First-principles data

Formula  Case  Theory  Remark  Result
an O vacancy near the interface of Al2O3 on In-terminated InAs(001)  0.4 Å into the amorphous Al2O3 from interface 1, the upper cation-terminated (001) face of InAs against Al2O3  HISS  one site in one model; one charge is only metastable; the same calculation in HSE06 missed its lab check  (+1/0) charge transition level above the VBM of InAs 0.83 eV
In vacancy close to the interface between HfO2 and the In-terminated InAs(001) surface  at a depth of 1.0 Å in InAs from interface 2 with HfO2, bottom InAs(001) face with cation termination, site with bonds to 2 As and 2 O  r²SCAN  one site in one model; one charge is only metastable; includes a wider rearrangement of the stack; the same calculation in HSE06 missed its lab check  (-2/-3) charge transition level above the VBM of InAs 0.34 eV